formula & case & theory & remark & lower bound on the orders of magnitude by which uptake is faster on Ru(0001) than on SiO₂ at 150 °C & lower bound on the orders of magnitude by which uptake is faster on Ru(0001) than on SiO₂ at 250 °C & lower bound on the orders of magnitude by which uptake is faster on Ru(0001) than on SiO₂ at 350 °C & maximum log10 ratio of uptake rates, Ru(0001) over SiO₂, at 150 °C (upper bound) & maximum log10 ratio of uptake rates, Ru(0001) over SiO₂, at 250 °C (upper bound) & maximum log10 ratio of uptake rates, Ru(0001) over SiO₂, at 350 °C (upper bound) \\
\hline
bare Ru(0001) as against amorphous SiO₂ with 4.1 × 10¹⁴ OH/cm² & initial uptake of RuO4 after the inhibitor 2,2,6,6-tetramethyl-3,5-heptanedione (enol) (100 Pa; a full layer wherever it stays), p_precursor = 10 Pa & transition-state theory on rev-vdW-DF2//r2SCAN+rVV10 (no better than guessing on published processes) & this method missed its lab check on sticking probabilities; first steps on ideal surfaces, not a film's selectivity; one patch of a glass that a learned potential made; the limits are for a further step that takes 1 s or no time; the slab has a lower form; this approach missed its lab check on selectivity; uptake on Ru(0001) is rough; uptake on SiO2 may be too low & 12.2 & 10.6 & 9.4 & 24.7 & 23.0 & 21.7 \\